Relaxed structures from a DFT study of EtOH adsorbed on α-cristobalite SiO2(101) with 4.9 Cl per nm²

They can include metastable forms and reference structures, such as a clean host or a free molecule. Learned potentials proposed many of the starting structures, and made any amorphous part.

A slab (C2Cl8H14O57Si32), relaxed in r2SCAN+rVV10 with the first 40 atoms held:
113
Lattice="12.8567 0 0 -2.0524 12.6918 0 0 0 30" pbc="T T F"
H 7.08 2.814 5
H 3.353 5.987 5
H -0.375 9.16 5
H 8.755 12.333 5
H 1.73 0.184 5.474
H 10.859 3.357 5.474
H 7.132 6.53 5.474
H 3.405 9.703 5.474
O 5.86 1.102 6.332
O 2.133 4.275 6.332
O 11.262 7.448 6.332
O 7.535 10.621 6.332
Si 6.589 2.542 6.355
Si 2.862 5.715 6.355
Si -0.866 8.888 6.355
Si 8.264 12.061 6.355
Si 2.254 0.294 6.843
O 9.267 0.518 6.773
Si 11.383 3.467 6.843
O 5.539 3.691 6.773
Si 7.656 6.64 6.843
O 1.812 6.864 6.773
Si 3.929 9.813 6.843
O 10.941 10.037 6.773
O 0 2.816 6.898
O 9.129 5.989 6.898
O 5.402 9.162 6.898
O 1.675 12.335 6.898
Si 5.232 0.017 7.345
O 2.383 1.84 7.29
Si 1.505 3.19 7.345
O 11.512 5.013 7.29
Si 10.634 6.363 7.345
O 7.785 8.186 7.29
Si 6.907 9.536 7.345
O 4.058 11.358 7.29
O 7.806 2.577 7.414
O 4.078 5.75 7.414
O 0.351 8.923 7.414
O 9.48 12.096 7.414
Si 9.103 1.718 7.842
Si 5.375 4.891 7.843
Si 1.649 8.064 7.841
Si 10.779 11.239 7.846
O 10.407 2.673 7.867
O 6.679 5.847 7.866
O 2.952 9.02 7.866
O -0.773 12.192 7.864
O 5.274 0.647 8.835
O 1.537 3.825 8.834
O 10.659 6.992 8.834
O 6.941 10.164 8.834
O 8.903 1.107 9.323
O 5.176 4.282 9.322
O 1.451 7.45 9.317
O 10.585 10.654 9.335
O 0.395 2.034 10.329
Si 1.063 3.504 10.344
Si 10.176 6.701 10.347
Si 6.478 9.871 10.349
Si 4.813 0.36 10.353
O 9.47 5.248 10.365
O 5.753 8.43 10.381
O 2.082 11.591 10.393
O -0.091 10.153 10.746
O 11.079 0.623 10.751
Si 9.599 1.252 10.774
O 3.75 1.478 10.818
O 7.328 3.765 10.77
Si 5.852 4.42 10.783
O -0.006 4.614 10.83
O 3.611 6.936 10.762
Si 2.128 7.577 10.778
O 9.109 7.814 10.812
Si -1.59 10.758 10.799
O 5.42 11.004 10.809
O 9.715 2.798 11.212
O 5.998 5.97 11.211
O 2.269 9.124 11.216
Si 12.555 0.955 11.314
Si 8.808 4.123 11.305
O 11.447 6.751 11.341
Si 5.088 7.293 11.307
O 7.743 9.944 11.344
Si 1.385 10.465 11.309
O -1.483 12.294 11.289
O 6.083 0.447 11.352
O 2.323 3.584 11.352
O 8.687 0.443 11.836
Si 3.594 2.722 11.84
O 4.918 3.638 11.835
Si -0.145 5.879 11.831
O 1.193 6.777 11.814
Si 9.002 9.065 11.846
O 10.392 9.869 11.807
Si 5.286 12.249 11.825
Cl 12.504 1.78 13.161
Cl 8.725 4.746 13.227
Cl 4.989 7.921 13.228
Cl 1.302 11.083 13.234
H 7.959 11.995 13.342
O 8.858 11.663 13.436
Cl 3.315 2.071 13.729
Cl -0.435 5.291 13.738
Cl 8.685 8.354 13.709
Cl 5.027 11.608 13.726
H -1.557 11.951 14.4
H 10.798 10.264 14.582
C 9.207 11.695 14.824
C 10.651 11.276 14.96
H 11.117 0.016 15.22
H 8.554 11.015 15.385
H 10.952 11.3 16.008

A slab (C2Cl8H14O57Si32), relaxed in r2SCAN+rVV10 with the first 40 atoms held:
113
Lattice="12.8567 0 0 -2.0524 12.6918 0 0 0 30" pbc="T T F"
H 7.08 2.814 5
H 3.353 5.987 5
H -0.375 9.16 5
H 8.755 12.333 5
H 1.73 0.184 5.474
H 10.859 3.357 5.474
H 7.132 6.53 5.474
H 3.405 9.703 5.474
O 5.86 1.102 6.332
O 2.133 4.275 6.332
O 11.262 7.448 6.332
O 7.535 10.621 6.332
Si 6.589 2.542 6.355
Si 2.862 5.715 6.355
Si -0.866 8.888 6.355
Si 8.264 12.061 6.355
Si 2.254 0.294 6.843
O 9.267 0.518 6.773
Si 11.383 3.467 6.843
O 5.539 3.691 6.773
Si 7.656 6.64 6.843
O 1.812 6.864 6.773
Si 3.929 9.813 6.843
O 10.941 10.037 6.773
O 0 2.816 6.898
O 9.129 5.989 6.898
O 5.402 9.162 6.898
O 1.675 12.335 6.898
Si 5.232 0.017 7.345
O 2.383 1.84 7.29
Si 1.505 3.19 7.345
O 11.512 5.013 7.29
Si 10.634 6.363 7.345
O 7.785 8.186 7.29
Si 6.907 9.536 7.345
O 4.058 11.358 7.29
O 7.806 2.577 7.414
O 4.078 5.75 7.414
O 0.351 8.923 7.414
O 9.48 12.096 7.414
Si 9.104 1.718 7.843
Si 5.376 4.892 7.841
Si 1.649 8.064 7.841
Si 10.778 11.238 7.845
O 10.407 2.674 7.867
O 6.679 5.847 7.866
O 2.952 9.02 7.866
O -0.774 12.192 7.864
O 5.266 0.649 8.834
O 1.54 3.829 8.832
O 10.658 6.988 8.835
O 6.942 10.165 8.834
O 8.915 1.109 9.326
O 5.175 4.284 9.32
O 1.451 7.455 9.32
O 10.58 10.644 9.329
Si 4.786 0.378 10.348
O 0.344 2.078 10.327
Si 1.046 3.532 10.34
Si 6.461 9.888 10.347
O 9.444 5.287 10.399
Si 10.169 6.73 10.351
O 5.726 8.453 10.382
O 2.038 11.617 10.395
O 11.065 0.622 10.81
Si 9.59 1.269 10.786
O 3.734 1.511 10.799
O 7.318 3.775 10.784
Si 5.844 4.436 10.783
O -0.009 4.662 10.806
O 3.599 6.946 10.781
Si 2.121 7.597 10.783
O 9.124 7.874 10.79
O -0.113 10.142 10.762
Si -1.6 10.777 10.793
O 5.409 11.037 10.783
O 9.713 2.82 11.204
O 5.996 5.989 11.197
O 2.267 9.149 11.206
O -1.463 12.326 11.23
Si 12.559 0.972 11.316
Si 8.797 4.139 11.32
Si 5.081 7.308 11.311
Si 1.364 10.477 11.313
O 6.052 0.462 11.352
O 2.296 3.596 11.363
O 11.436 6.783 11.35
O 7.711 9.959 11.36
O 8.653 0.475 11.842
Si 3.579 2.744 11.836
O 4.897 3.669 11.834
Si -0.154 5.908 11.829
O 1.18 6.814 11.826
Si 8.99 9.1 11.85
O 10.348 9.958 11.83
Si 5.259 12.267 11.815
Cl 12.569 1.728 13.188
Cl 5.001 7.924 13.237
Cl 1.28 11.09 13.239
Cl 8.71 4.725 13.254
H 7.845 12.082 13.251
O 8.65 11.678 13.592
Cl 3.327 2.077 13.722
Cl -0.444 5.279 13.723
Cl 8.71 8.346 13.699
Cl 4.987 11.6 13.704
C 8.501 11.554 15.007
H 7.745 10.793 15.237
H 9.254 0.563 15.278
H 9.461 11.18 15.368
H 10.971 0.923 15.503
C 10.197 0.175 15.672
H 10.075 0.037 16.748

A slab (C2Cl8H14O57Si32), relaxed in r2SCAN+rVV10 with the first 40 atoms held:
113
Lattice="12.8567 0 0 -2.0524 12.6918 0 0 0 30" pbc="T T F"
H 7.08 2.814 5
H 3.353 5.987 5
H -0.375 9.16 5
H 8.755 12.333 5
H 1.73 0.184 5.474
H 10.859 3.357 5.474
H 7.132 6.53 5.474
H 3.405 9.703 5.474
O 5.86 1.102 6.332
O 2.133 4.275 6.332
O 11.262 7.448 6.332
O 7.535 10.621 6.332
Si 6.589 2.542 6.355
Si 2.862 5.715 6.355
Si -0.866 8.888 6.355
Si 8.264 12.061 6.355
Si 2.254 0.294 6.843
O 9.267 0.518 6.773
Si 11.383 3.467 6.843
O 5.539 3.691 6.773
Si 7.656 6.64 6.843
O 1.812 6.864 6.773
Si 3.929 9.813 6.843
O 10.941 10.037 6.773
O 0 2.816 6.898
O 9.129 5.989 6.898
O 5.402 9.162 6.898
O 1.675 12.335 6.898
Si 5.232 0.017 7.345
O 2.383 1.84 7.29
Si 1.505 3.19 7.345
O 11.512 5.013 7.29
Si 10.634 6.363 7.345
O 7.785 8.186 7.29
Si 6.907 9.536 7.345
O 4.058 11.358 7.29
O 7.806 2.577 7.414
O 4.078 5.75 7.414
O 0.351 8.923 7.414
O 9.48 12.096 7.414
Si 9.103 1.717 7.843
Si 5.376 4.892 7.842
Si 1.649 8.065 7.841
Si 10.778 11.238 7.846
O 10.406 2.673 7.867
O 6.679 5.847 7.866
O 2.952 9.021 7.866
O -0.773 12.192 7.864
O 5.269 0.647 8.834
O 1.539 3.829 8.832
O 10.666 6.99 8.833
O 6.941 10.166 8.833
O 8.904 1.107 9.324
O 5.176 4.284 9.322
O 1.453 7.455 9.32
O 10.581 10.651 9.334
O 0.375 2.059 10.332
Si 1.058 3.523 10.342
Si 10.177 6.719 10.347
Si 6.47 9.886 10.35
Si 4.806 0.374 10.354
O 9.456 5.274 10.381
O 5.733 8.451 10.382
O 2.063 11.61 10.406
O 11.072 0.626 10.766
Si 9.594 1.264 10.777
O 3.748 1.502 10.809
O 7.324 3.774 10.776
Si 5.85 4.434 10.783
O -0.006 4.641 10.818
O 3.605 6.945 10.776
Si 2.125 7.591 10.783
O 9.124 7.853 10.789
O -0.102 10.152 10.753
Si -1.596 10.771 10.797
O 5.424 11.032 10.8
O 9.721 2.814 11.197
O 6.001 5.986 11.199
O 2.266 9.14 11.214
O 6.076 0.464 11.349
Si 12.553 0.966 11.309
Si 8.806 4.133 11.309
O 11.443 6.769 11.348
Si 5.086 7.306 11.309
Si 1.373 10.475 11.315
O -1.474 12.314 11.262
O 2.313 3.597 11.356
O 7.728 9.948 11.351
O 8.674 0.476 11.848
Si 3.59 2.74 11.838
O 4.91 3.663 11.838
Si -0.147 5.896 11.831
O 1.187 6.799 11.822
Si 8.998 9.084 11.842
O 10.37 9.922 11.827
Si 5.281 12.269 11.827
Cl 12.513 1.754 13.172
Cl 8.723 4.729 13.24
Cl 5.002 7.925 13.234
Cl 1.276 11.084 13.243
O 8.781 11.66 13.52
H 7.997 12.219 13.521
Cl 3.32 2.081 13.725
Cl -0.437 5.287 13.732
Cl 8.712 8.33 13.693
Cl 4.99 11.619 13.717
H 10.011 10.773 14.845
C 9.278 11.581 14.858
H 9.809 12.506 15.114
H 7.652 10.384 15.616
C 8.183 11.303 15.865
H 7.46 12.123 15.888
H 8.603 11.203 16.868

A slab (C2Cl8H14O57Si32), relaxed in r2SCAN+rVV10 with the first 40 atoms held:
113
Lattice="12.8567 0 0 -2.0524 12.6918 0 0 0 30" pbc="T T F"
H 7.08 2.814 5
H 3.353 5.987 5
H -0.375 9.16 5
H 8.755 12.333 5
H 1.73 0.184 5.474
H 10.859 3.357 5.474
H 7.132 6.53 5.474
H 3.405 9.703 5.474
O 5.86 1.102 6.332
O 2.133 4.275 6.332
O 11.262 7.448 6.332
O 7.535 10.621 6.332
Si 6.589 2.542 6.355
Si 2.862 5.715 6.355
Si -0.866 8.888 6.355
Si 8.264 12.061 6.355
Si 2.254 0.294 6.843
O 9.267 0.518 6.773
Si 11.383 3.467 6.843
O 5.539 3.691 6.773
Si 7.656 6.64 6.843
O 1.812 6.864 6.773
Si 3.929 9.813 6.843
O 10.941 10.037 6.773
O 0 2.816 6.898
O 9.129 5.989 6.898
O 5.402 9.162 6.898
O 1.675 12.335 6.898
Si 5.232 0.017 7.345
O 2.383 1.84 7.29
Si 1.505 3.19 7.345
O 11.512 5.013 7.29
Si 10.634 6.363 7.345
O 7.785 8.186 7.29
Si 6.907 9.536 7.345
O 4.058 11.358 7.29
O 7.806 2.577 7.414
O 4.078 5.75 7.414
O 0.351 8.923 7.414
O 9.48 12.096 7.414
Si 9.104 1.718 7.841
Si 5.376 4.892 7.842
Si 1.649 8.065 7.842
Si 10.777 11.237 7.843
O 10.407 2.674 7.866
O 6.68 5.847 7.865
O 2.952 9.02 7.865
O -0.776 12.193 7.865
O 5.265 0.646 8.834
O 1.54 3.824 8.833
O 10.673 6.987 8.834
O 6.935 10.167 8.834
O 8.91 1.107 9.32
O 5.178 4.289 9.323
O 1.453 7.46 9.324
O 10.577 10.638 9.326
Si 1.045 3.571 10.346
Si 4.777 0.396 10.351
O 0.311 2.131 10.381
O 9.429 5.327 10.419
Si 10.173 6.758 10.351
O 5.702 8.488 10.397
Si 6.451 9.918 10.354
O 1.994 11.65 10.402
O 11.041 0.618 10.809
Si 9.568 1.287 10.785
O 3.734 1.552 10.777
O 7.32 3.793 10.791
Si 5.847 4.456 10.785
O 0.002 4.72 10.782
O 3.594 6.961 10.796
Si 2.12 7.622 10.787
O 9.148 7.93 10.754
O -0.129 10.141 10.778
Si -1.608 10.789 10.789
O 5.424 11.084 10.791
O 9.736 2.849 11.157
O 5.998 6.013 11.184
O 2.269 9.179 11.19
O -1.462 12.351 11.19
Si 12.534 0.976 11.299
Si 8.804 4.152 11.32
Si 5.077 7.328 11.319
Si 1.35 10.495 11.317
O 6.027 0.468 11.367
O 2.292 3.629 11.368
O 11.43 6.816 11.364
O 7.702 9.971 11.364
O 8.608 0.562 11.85
Si 3.58 2.77 11.828
O 4.895 3.699 11.841
Si -0.153 5.945 11.829
O 1.172 6.861 11.842
Si 8.983 9.124 11.844
Si 5.257 12.301 11.844
O 10.319 10.026 11.852
Cl 12.477 1.601 13.236
Cl 8.729 4.689 13.268
Cl 5.005 7.921 13.252
Cl 1.257 11.086 13.25
H 8.953 12.332 13.649
Cl 3.307 2.081 13.704
Cl -0.434 5.261 13.706
Cl 8.723 8.298 13.665
Cl 4.947 11.623 13.715
O 8.432 11.535 13.793
C 8.29 11.385 15.205
H 7.684 10.488 15.342
H 10.178 10.39 15.49
H 7.726 12.231 15.617
H 10.237 12.138 15.759
C 9.63 11.241 15.898
H 9.497 11.089 16.972
